Computed values

| Crystal | Space group | Method | Share of O p in the valence edge [%] |
|---|---|---|---|
| Ba$_2$CdO$_2$S | P6$_3$mc | DFT-r2SCAN | 82 |